Calculated properties

Compound  Space group  Case  Functional  Remark  Result
tetragonal V$_2$Rh$_2$ZnIn  No. 99  -  r2SCAN+D3(BJ)-ATM  doubtful  density of states within about 0.4 eV of the Fermi level 0.811 states/eV per atom
BaSrCd4Ag2Zn2  Amm2  -  optB86b-vdW  -  density of states within about 0.4 eV of the Fermi level 0.560 states/eV per atom
trigonal Pt$_4$S$_2$Se$_5$Te  No. 156  (0001)-plane biaxial strain: +0.5%  optB88-vdW  -  density of states within about 0.4 eV of the Fermi level 0.275 states/eV per atom
tetragonal Mg$_2$NbAu$_3$  No. 123  -  DFT-PBEsol  -  density of states within about 0.4 eV of the Fermi level 0.440 states/eV per atom; highest zone-centre vibration of the computed cell 298.7 cm⁻¹
orthorhombic HfTi$_2$V$_6$Mn$_3$  No. 71  (001)-plane biaxial strain: -3.6%  DFT-PBEsol  -  density of states within about 0.4 eV of the Fermi level 1.014 states/eV per atom; energy relative to the unstrained cell 37.86 meV/atom; mean in-plane stress, positive in tension -13.03 GPa
orthorhombic Ca$_4$InGa$_5$Si$_2$  No. 44  -  optB86b-vdW  -  density of states within about 0.4 eV of the Fermi level 0.379 states/eV per atom
Ta10CoRh  I4/mmm  -  r2SCAN+rVV10  -  density of states within about 0.4 eV of the Fermi level 0.860 states/eV per atom; energy of mixing from Ta5Rh and Ta5Co in the P4/mmm structure 6.599 meV/atom
PdGa2  I4/mcm  -  DFT-PBEsol  -  density of states within about 0.4 eV of the Fermi level 0.394 states/eV per atom; highest zone-centre vibration of the computed cell 257.4 cm⁻¹; Drude plasma energy (mean over directions) 6.682 eV; Drude plasma energy (in the basal plane) 7.128 eV; Drude plasma energy (along c) 5.685 eV; resistivity times mean free path, ρλ (mean over directions) 9.975 10⁻¹⁶ Ω m²
orthorhombic Ca$_2$Mg$_3$InZn$_4$  No. 21  -  DFT (r2SCAN)  -  density of states within about 0.4 eV of the Fermi level 0.486 states/eV per atom; highest zone-centre vibration of the computed cell 276.8 cm⁻¹
tetragonal CoPdPt$_2$Ni$_4$Ge$_2$Si$_2$  No. 107  -  hybrid DFT (HSE06)  -  density of states within about 0.4 eV of the Fermi level 0.212 states/eV per atom; shear modulus (Hill average) 73.79 GPa; Young's modulus (Hill average) 198.2 GPa; highest zone-centre vibration of the computed cell 416.4 cm⁻¹; energy of mixing from PdPtNi2GeSi and CoPtNi2GeSi in the P4mm structure -10.61 meV/atom; Poisson's ratio (Hill average) 0.343
tetragonal Pd$_3$FeAg$_2$  No. 123  -  hybrid DFT (HSE06)  -  density of states within about 0.4 eV of the Fermi level 0.308 states/eV per atom; spin polarisation near the Fermi level -29.76 %; largest spin moment on one atom 3.743 μB
tetragonal TaRu$_3$Al$_2$  No. 123  -  MS0  -  density of states within about 0.4 eV of the Fermi level 0.371 states/eV per atom
YC2  Cmmm  -  BEEF-vdW  doubtful: the cells may differ in a second way, such as a distortion that only some of them made, so their differences needn't come from the stated change  density of states within about 0.4 eV of the Fermi level 0.317 states/eV per atom
CuAgIn4Sn4  Amm2  -  DFT (LDA)  -  density of states within about 0.4 eV of the Fermi level 0.451 states/eV per atom
monoclinic Sc$_4$AsSb$_2$Bi  No. 10  -  hybrid DFT (HSE06)  -  density of states within about 0.4 eV of the Fermi level 0.121 states/eV per atom
orthorhombic NbCo$_5$  No. 65  -  r2SCAN+rVV10  -  density of states within about 0.4 eV of the Fermi level 0.764 states/eV per atom; spin polarisation near the Fermi level -49.86 %; largest spin moment on one atom 1.755 μB
trigonal Pd$_9$Al$_2$Sn  No. 164  -  DFT-PBEsol  -  density of states within about 0.4 eV of the Fermi level 0.683 states/eV per atom; shear modulus (Hill average) 59.22 GPa; Young's modulus (Hill average) 160.7 GPa; highest zone-centre vibration of the computed cell 238.0 cm⁻¹; Poisson's ratio (Hill average) 0.357; longitudinal speed of sound in a polycrystal 5.011 km/s
Fe2BiSbO8  Immm  +2.4% uniaxial strain along [100]  BLYP  -  density of states within about 0.4 eV of the Fermi level 0.258 states/eV per atom; largest spin moment on one atom 3.811 μB
rhombohedral TiOs  No. 166  -  DFT (r2SCAN)  -  density of states within about 0.4 eV of the Fermi level 0.177 states/eV per atom
NiAs-type platinum monobismuthide  -  -  DFT (LDA)  -  density of states within about 0.4 eV of the Fermi level 0.484 states/eV per atom
Ca2La4CoNi3  Cm  -  DFT (LDA)  -  density of states within about 0.4 eV of the Fermi level 0.970 states/eV per atom
Y5Ta2O12  C2/m  -  WC  doubtful: a missing or small moment may come from starting with too little spin, or none  density of states within about 0.4 eV of the Fermi level 0.069 states/eV per atom
cubic Ti$_3$GaN  No. 221  -  DFT (r2SCAN)  -  density of states within about 0.4 eV of the Fermi level 1.040 states/eV per atom; highest zone-centre vibration of the computed cell 649.9 cm⁻¹
TiMoS4  Pm  -  SCAN  -  density of states within about 0.4 eV of the Fermi level 0.544 states/eV per atom